Calculated properties

Crystal	Space group	System	Theory	Remark	Result
SiH₃(NiPr₂) adsorbed at the hydroxylated (111) facet of bixbyite-structured In₂O₃ bearing 3.4 bridging OH groups per nm²	-	molecularly adsorbed at 0.56 per nm²	r2SCAN+rVV10	not checked against measurements; at best metastable, as a reacted form is lower in r2SCAN+rVV10; a bond of the surface opens	adsorption energy E_ads (negative = exothermic) -1.10 eV
non-crystalline In-Zn oxide of metal composition In:Zn = 1:5	-	O atom (neighbours Zn at 1.88 Å (which has 4 O), Zn at 1.93 Å (4 O), In at 2.07 Å (5 O); 3.32 Å from the defect) at an O vacancy (charge 0; the missing O was bonded to 3 In; nearest metals In at 1.8 Å, In at 1.9 Å, In at 2.3 Å, Zn at 3.1 Å and Zn at 3.2 Å), 1 eV line broadening, absolute energy scale set by the measured peak of ZnO	r2SCAN with half a core hole	such values missed their lab check; a learned potential made the glass	photon energy of the 5th of 5 absorption maxima at the oxygen K edge 546.5 eV
clean α-Al₂O₃(0001) surface	-	surface O atom (bonded to Al, and to W of the adsorbate; 1.4 Å above the adsorbate-free surface's top heavy atom) beside reacted WOCl4 (split into Cl2OW (on Al and O) and 2 × Cl (on Al)), θ = 0.73 nm⁻²	PBEsol ΔSCF on r2SCAN+rVV10 geometries	its lab check passed, but had no case like this; other products may be lower; less sure, as electrons probably drifted into a level that the hole pulls down	O 1s binding energy (referenced to the vacuum level of the adsorbate-free surface, calibrated to one measured line) 536.53 eV; binding energy offset of the oxygen 1s photoemission peak from the substrate's own peak 1.07 eV
non-crystalline In-Zn oxide of metal composition In:Zn = 5:1	-	O atom (bonded to 3 In; 2.69 Å from the defect) at two interstitial H from a split H2 (charge 0; as one H on metal and a hydroxyl; the metals nearest to either H are In at 1.8 Å, Zn at 2.3 Å, In at 2.6 Å, In at 2.8 Å and In at 3.2 Å)	HSE06 on r2SCAN geometries	such values missed their lab check; a learned potential made the glass	nuclear quadrupole coupling constant C_Q of ¹⁷O 3.13 MHz
Si(100) 2×1 with both atoms of every dimer bearing one H	-	etch step (*Si)Si(OH)3 + H2O(g) + H2O(g) → *SiH + H2O(g) + Si(OH)4(g) (H2O breaking the last Si-Si back bond, with a second H2O as the proton's relay; once the site has reacted with 2 H2O), 1.18 nm² supercell	ωB97M-V//r2SCAN+rVV10 with a CCSD(T) cluster correction	r2SCAN+rVV10 missed its lab check on barriers; a higher saddle may lie on the way; the saddle may be that of another motion	intrinsic barrier from the adsorbed state 1.39 eV; relative energy of the transition state, with the separated reactants as zero 0.45 eV; reverse barrier height referenced to the adsorbed products 2.30 eV
[Rh(NH₃)₂(H₂O)₄]³⁺ complex in water	-	six-coordinate octahedral, total spin 0	B3LYP-D4/C-PCM with no outer waters	-	Rh–N(ammine) bond distance 2.030 angstrom; d_min(Rh–OH2) 2.051 angstrom; length of the longest rhodium–water bond 2.101 angstrom
second transition state in the aqueous cleavage of the Si-N bond of Si(SiH3)2(NH2)-NHSiH3 (a cluster model of silicon-rich nitride) by F⁻	-	3 further explicit waters, etchant at 1 mol/L, associative path; at this point: H transfer	B3LYP-D4/C-PCM	-	Si-N bond distance (bond to the leaving group) 1.988 angstrom; modulus of the imaginary frequency ωi 963 1/cm
interstitial H in amorphous In-Hf-O with an In/Hf atomic ratio of 5/1	-	-	DD-PBE0	a learned potential made the glass; not checked against measurements; some of its traps are shallow in r2SCAN, and may ionise in a larger cell	spread (1σ) of the +1/-1 defect transition level over sites 0.25 eV; site-to-site variation (standard deviation) of the +1/-1 level, after any energetically favourable hop at each charge 0.23 eV
pyridine adsorbed on bare tetragonal W2N(001), of the β-Mo2N type	-	coverage 0.68 per nm², intact	vdW-DF2	the same calculation in r2SCAN+rVV10 missed its lab check; the surface is metastable, as it has a lower form	adsorption energy E_ads (negative = exothermic) -2.04 eV
zinc blende indium(III) phosphide	-	P vacancy complexed with In-site Sn, charge +1, spin 1/2, about Cs symmetry, nucleus: P with 3 In at 2.56 to 2.57 Å and 1 Sn at 2.61 Å, 4.91 Å from the atom with the most spin, mean of 2 alike	r2SCAN on HSE06 geometries	this charge is never the stable one; the isotropic part lacks core polarization	³¹P Fermi contact hyperfine constant 130 MHz; dipolar ³¹P hyperfine coupling T (A∥ = A_iso + 2T) 15.5 MHz
Q³ α-cristobalite SiO₂(101) surface (4.9 SiOH nm⁻²)	-	band of the O-H stretch of OH bonded to Hf and Si (one mode per cell) at the reacting site before the step O-HfCl2(OH)* + H2O → O-HfCl(OH)2* + HCl (earlier: HfCl4 binds at O-H and loses Cl as HCl, then H2O replaces the grafted group's Cl with OH, releasing HCl), 1.6 nm² surface cell	r2SCAN+rVV10	-	average length of the stretching bonds 0.969 angstrom; longitudinal interatomic force constant (Cartesian IFC) of the bond 46.4 eV/Å²
gaseous SbCl3(NHMe2)	-	name: trichloro(dimethylamine)antimony	binary-encounter-Bethe (BEB) theory on Hartree-Fock orbitals with an ωB97M-V threshold	this method missed its lab check	total electron ionization (EI) cross-section maximum 21.0 Å²
AbbA CbA-stacked SnSSe/GaSe heterobilayer with SnSSe on top (Se-Sn-S from the bottom)	-	registry given bottom first, anions in caps, strained to a shared lattice constant a	LDA	not checked against measurements	energy difference from the AbbA BaC stacking order -3.05 meV per unit cell; vertical distance between the nearest atomic planes of adjacent layers 2.968 angstrom; electrostatic potential offset between vacuum plateaus (top minus bottom) -362.4 mV; interlayer shear mode (SM) frequency for rigid layers 17.1 1/cm; ω_LBM (rigid layers) 27.6 1/cm
clean W(110) surface	-	Ru atom (bonded to 5 C, and to 2 W of the surface) of intact adsorbed tricarbonyl(1,3-cyclohexadiene)ruthenium, θ = 0.88 nm⁻²	RPBE ΔSCF on r2SCAN+rVV10 geometries	its lab check passed, but had no case like this; partly dissociated, with a bond stretched by over 18%; its calibration, in a metal, may not carry over; less sure for a transition metal in a compound	BE(Ru 3d5/2) relative to the Fermi edge with single-line experimental calibration 280.19 eV
bare rutile TiO2(110)	-	ordered monolayer of the carboxylic acid C12H24O3 (R-COOH → RCOO* + H*, R = 11-hydroxyundecyl, H* on a surface anion), 2.61 molecules per nm², 1 per cell	r2SCAN+rVV10 on rev-vdW-DF2 geometries	not checked against measurements; sensitive to the slab's thickness	ΔE_rxn per molecule (vs uncoated surface + gas, negative if favourable) -2.83 eV
ruthenium monosilicide	Pm-3m	Iᵢ diffusion, I_Si at rest (Si ejected), p(HI) = p(H₂) = 1 bar, infinite dilution, compound formation suppressed	RPBE + harmonic transition-state theory on rescaled r2SCAN geometries and vibrations	not checked against measurements; the small cell strains the interstitial, raising its energy; the small cell strains the saddle, raising its energy; one saddle of the network is mostly a move of host atoms, with an assumed prefactor	log₁₀[Φ/(atoms m⁻¹ s⁻¹)] at 100 °C -163.8; log₁₀[Φ/(atoms m⁻¹ s⁻¹)] at 400 °C -83.3; log₁₀[Φ/(atoms m⁻¹ s⁻¹)] at 800 °C -45.9